Computed values

## ScMoSi (P-62m), (30-31) surface
DFT (r2SCAN) results
surface energy γ: 2.06 J/m²

## Sr₃GaN₃ (P6₃/m, #176)
hybrid DFT (HSE06) results
calculated band gap: 1.45 eV

## Ti₃GeO₈ (P2/m, #10)
hybrid DFT (HSE06) results
atomic volume: 10.1 Å^3/atom

## beta-SnS (Cmcm, #63)
G₀W₀@r2SCAN (with r2SCAN's spin-orbit coupling added) results
smallest direct bandgap in single-shot GW (G₀W₀) with spin–orbit effects: 1.16 eV
calculated difference between the direct and fundamental band gaps (G0W0+SOC): 0.54 eV

## Mg2HgZnSe4 (I-42m)
DFT (r2SCAN) results
volumetric mass density: 5.02 g/cm³
energy above the convex hull of competing phases: 14 meV/atom
E_coh: 2.93 eV atom⁻¹

## ordered W₀.₆₂₅Mo₀.₃₇₅ (P4/mmm, #123)
DFT (r2SCAN) results
magnetization M: 0.00 μ_B/atom

## BaSrTi2O6 (I4mm)
derived from HSE06, and from the study of doping limits (r2SCAN, against HSE06's band edges) results
width of the Fermi-level window between the doping limits: 3.52 eV

## Ni4Pt (Imma)
DFT (r2SCAN) results
atomic volume: 11.7 Å^3/atom

## Ti₃WMo₂B₄ (Amm2, #38), (120) surface plane
DFT (r2SCAN) results
surface energy γ: 3.33 J/m²

## KCd(OCN)₃ (Pnma, #62)
hybrid DFT (HSE06) results
calculated direct band gap: 5.83 eV

## BaLaO (P4/nmm, #129)
DFT (r2SCAN) results
volumetric mass density: 4.14 g/cm³
E_coh: 4.96 eV atom⁻¹
DOS at the Fermi level: 0.60 per eV per atom

## wolframite-type MnMoO₄, element: O, face: (1 0 0)
r2SCAN+U results
energy to create one oxygen vacancy on a crystal facet: 2.79 eV

## Pt₅AgAs (P4/mmm, #123)
DFT (r2SCAN) results
volumetric mass density: 16.99 g/cm³
energy above the convex hull of competing phases: 46 meV/atom
E_coh: 4.99 eV atom⁻¹
DOS at the Fermi level: 0.65 per eV per atom

## defect chalcopyrite CdAl₂Se₄
r2SCAN+rVV10 results
volumetric mass density: 4.49 g/cm³
energy above the convex hull of competing phases: -22 meV/atom
E_coh: 3.75 eV atom⁻¹
observed: density = 4.54 g/cm³ (tetragonal, chalcopyrite type, calculated from X-ray cell)

## NaScP2S6 (P-31c)
hybrid DFT (HSE06) results
atomic volume: 25.4 Å^3/atom

## TiGeTe4 (Cmc21)
a learned potential, on slabs that it relaxed and DFT didn't results
Wulff-averaged surface energy from slabs optimized by a machine learning interatomic potential without DFT relaxation: 0.37 J/m²
Wulff area fraction of the main facet family from slabs relaxed with a machine-learning potential but not with DFT: 39 %
equilibrium morphology flatness from MLFF-optimised slabs without DFT re-optimisation: 2.15
equilibrium morphology elongation (slabs optimised with an ML potential, not with DFT): 1.49
Wulff particle sphericity Ψ (surface slabs relaxed by a machine-learning force field, not DFT): 0.80